Computed values

## hexagonal BaRu21 [P-62m]
r²SCAN results
ρ: 10.72 g cm⁻³
cohesive energy: 5.97 eV atom⁻¹
Fermi-level density of states: 1.007 per eV per atom